Calculated properties

## HCOOH* → HCO* + OH* on molybdenum(110) with a preadsorbed acac layer of 2.3 acac per nm², 1.75 nm² cell, acac: acetylacetonate
optB88-vdW//rev-vdW-DF2 results
remark: the same calculation in rev-vdW-DF2 missed its lab check on clean surfaces' barriers; the layer rearranges into a higher form than its reference, and a lower one may exist; the layer rearranges into a lower form than its reference; the layer has a lower arrangement that the search missed
reverse activation barrier from the separately adsorbed products: 2.06 eV

## Rh_2 cluster on Ge(100)-(2×1) with H on both dimer atoms, one apiece, lowest-energy configuration found, surface reaction allowed
HSE06+D3(BJ)//r²SCAN+rVV10 results
remark: the same calculation in r2SCAN+rVV10 missed its lab check; an atom lies within the surface; the lowest form lies wholly beneath the top layer; it reacts with the surface, and a lower structure may well be missing
binding energy per atom against isolated adatoms (positive if bound): 0.76 eV

## amorphous oxide of Ga and Zn in the atomic ratio 2:1, O atom (bonded to 3 Ga; 2.80 Å from the defect) at an O vacancy with one H 3.6 Å away (charge -1; as H on metal; the missing O was bonded to 2 Ga and 1 Zn; the metals nearest to the vacant site are Ga at 1.5 Å, Ga at 1.6 Å, Zn at 2.1 Å, Ga at 3.2 Å and Ga at 3.2 Å)
r2SCAN meta-GGA results
remark: such values missed their lab check; a learned potential made the glass; metals trap two of the electrons; includes a lasting rearrangement of the glass
quadrupole coupling C_Q of ¹⁷O: 5.75 MHz
field-gradient asymmetry η: 0.69

## hydroxylated m-HfO2(-111) (2.3 terminal OH nm⁻², 2.3 bridging OH nm⁻²), reaction Ni(CO)4 → Ni(CO)3* + CO (neutral ligand's displacement), surface cell area 1.31 nm²
r²SCAN+rVV10 results
Bader charge of the reacting O atom at the transition state: -1.33 e
Bader charge of the reacting Ni atom at the transition state: 0.69 e
Bader charge of the reacting C atom at the transition state: 0.91 e

## Ta2O5 with an amorphous structure, reaction Ta-O + H2S → Ta-SH + H-O of one molecule with one Ta-O bond, scissile bond of 1.94 Å chosen to give a low-energy product, attacked Ta center 6-fold coordinated by O, departing O 2-fold by Ta with a bond angle of 133°
rev-vdW-DF2 on r²SCAN+rVV10 geometries results
remark: the same calculation in r2SCAN+rVV10 missed its lab check on reaction energies; a learned potential made the glass; other bonds change too; the search is unsure in glasses with a metal; the attacked bond doesn't fully break
reaction energy (from the free gas and the empty glass, negative if favourable): 0.01 eV

## amorphous Ga-Zn oxide (Ga:Zn = 1:2), O atom (bonded to 1 Ga and 2 Zn; 3.10 Å from the defect) at an O vacancy holding two H (charge 0; as two H on metals; the missing O was bonded to 1 Ga and 3 Zn; nearest metals Ga at 1.7 Å, Zn at 2.2 Å, Zn at 2.4 Å, Zn at 2.5 Å and Zn at 3.3 Å)
LAK on r²SCAN geometries results
remark: such values missed their lab check; a learned potential made the glass; includes a lasting rearrangement of the glass
quadrupole coupling C_Q of ¹⁷O: 4.14 MHz

## α-cristobalite SiO2(101) with a single-silanol surface concentration of 4.9 × 10¹⁴ cm⁻², reaction O-InMe2* + N2O → O-InMe(OMe)* + N2 (oxidant's insertion; following O-H* + InMe3 → O-InMe2* + CH4; the grafted In is bonded to one O and one OH of the surface), 1.63 nm² surface cell
transition-state theory on r²SCAN+rVV10 results
remark: not checked against measurements
log10 of the rate constant of crossing the barrier in s⁻¹ (from the adsorbed state, 300 °C): -5.4
log10 of the rate constant of crossing the barrier in s⁻¹ (from the adsorbed state, 400 °C): -2.8

## HfZrO4 (space group Pc), La_Zr–Sc_Hf, polar orthorhombic phase, Hf and Zr in alternate (001) planes, charge -1, spin 1/2, about C1 symmetry, nucleus: O with 1 O at 2.09 Å, 1 Hf at 2.16 Å, 2 Zr at 2.18 to 2.23 Å and 1 Sc at 2.40 Å, 2.09 Å from the atom with the most spin
HSE06 hybrid DFT results
remark: this charge is never the stable one
net p spin on the atom (in its PAW sphere): 0.334 electrons